Formula & Case & Theory & Remark & Result \\
\hline
melt-quenched amorphous InGaZnO4 (quench rate 3 K/ps) & Ga atom (bonded to 4 O at 1.82 to 1.89 Å), pristine structure from quench run 8 & LAK on r²SCAN geometries & such values missed their lab check; a learned potential made the glass & ⁷¹Ga NMR quadrupolar coupling parameter C_Q 18.1 MHz \\
amorphous Ga2O3 & Ga atom (bonded to 4 O; 3.37 Å from the defect) at interstitial H (charge -1; as H on metal; nearest metals Ga at 1.5 Å, Ga at 2.9 Å, Ga at 2.9 Å, Ga at 3.0 Å and Ga at 3.0 Å) & HSE06 on r²SCAN geometries & such values missed their lab check; a learned potential made the glass; usually not the lowest form at this charge; includes a lasting rearrangement of the glass & ⁷¹Ga NMR quadrupolar coupling parameter C_Q -22.4 MHz \\
amorphous In-Ga-Zn oxide (In:Ga:Zn = 1:2:1) & Ga atom (with a share of the trapped electrons; neighbours O at 1.88, 1.92 and 2.06 Å; nearest metal Ga at 2.61 Å; 1.63 Å from the defect) at an O vacancy (charge 0; the missing O was bonded to 3 Ga; nearest metals Ga at 1.6 Å, Ga at 1.8 Å, Ga at 2.4 Å, Zn at 2.7 Å and Ga at 3.5 Å) & HSE06 on r²SCAN geometries & such values missed their lab check; a learned potential made the glass & ⁷¹Ga NMR quadrupolar coupling parameter C_Q 28.5 MHz; electric-field-gradient (EFG) asymmetry η 0.86 \\
amorphous GaZnO_x (Ga/Zn = 5/1) & Ga atom (bonded to 5 O; 3.40 Å from the defect) at an O vacancy holding one H (charge +1; as H on metal; the missing O was bonded to 2 Ga and 1 Zn; nearest metals Ga at 1.9 Å, Ga at 2.0 Å, Ga at 3.2 Å, Ga at 3.3 Å and Zn at 3.5 Å) & LAK on r²SCAN geometries & such values missed their lab check; a learned potential made the glass & ⁷¹Ga NMR quadrupolar coupling parameter C_Q 12.9 MHz \\